DFT results

Task: estimate the r2SCAN+rVV10 result for a surface Ti atom (bonded to 8 Si, and to O and C of the adsorbate; level with the adsorbate-free surface's top heavy atom) beside reacted W(CO)6 (split into C6O5W (on Si and Ti) and O (on Si and Ti)) on TiSi2(001) (Strukturbericht C54, clean surface) (surface coverage 0.64 nm⁻²) (remark: the thin slab distorts; the surface is metastable, as it has a lower form; other products may be lower).
Answer: distance from Ti to its nearest bonded Si neighbour 2.59 angstrom, largest bonded Ti–Si distance 3.01 angstrom, distance from surface Ti to the bonded O atom of the adsorbate 2.32 angstrom and distance from surface Ti to the bonded C atom of the adsorbate 2.50 angstrom